Simulation summary

Compound, Space group, Functional, Result
rhombohedral LiZnAsO4, R3, r²SCAN, Zn 3d orbital occupancy per atom 9.9; centroid of the occupied Zn 3d PDOS (E_VBM = 0) -3.72 eV; As 4s orbital occupancy per atom 0.5; centroid of the occupied As 4s PDOS (E_VBM = 0) -8.36 eV; As 4p orbital occupancy per atom 1.2; centroid of the occupied As 4p PDOS (E_VBM = 0) -4.55 eV
Sc3ZnGa, Cmcm, r²SCAN, Curie point temperature 373 K; magnetic ordering temperature in the mean-field approximation 601 K; Curie–Weiss temperature 601 K; magnon bandwidth W 626 meV
ScCoRh2C, P4/mmm, r²SCAN, CIELAB lightness 78; CIELAB red-green coordinate a* -1; b* 0.00; CIELAB chroma C* 1
SrAgZnAl2, Imm2, r²SCAN, real permittivity ε′ at 633 nm -7.5; imaginary part of the dielectric constant at a wavelength of 633 nm 16
ThMn12, I-4m2, r²SCAN, average net Bader charge per Th atom 1.47 e; average net Bader charge per Mn atom -0.12 e
monoclinic C26H36N2O10Zn, C2, r2SCAN+rVV10, C 2p orbital occupancy per atom 2.8; centroid of the occupied C 2p PDOS (E_VBM = 0) -4.20 eV; O 2p orbital occupancy per atom 4.8; centroid of the occupied O 2p PDOS (E_VBM = 0) -3.54 eV
trigonal CaYInBr6, P-31c, r2SCAN+rVV10, me* 1.30 m_e
orthorhombic YSc3Al4, Pmma, r²SCAN, Y 4d orbital occupancy per atom 2.4; band center ε_4d − EF of occupied Y states -2.09 eV; Sc 3d orbital occupancy per atom 1.9; band center ε_3d − EF of occupied Sc states -1.71 eV; Al 3p orbital occupancy per atom 2.4; band center ε_3p − EF of occupied Al states -2.54 eV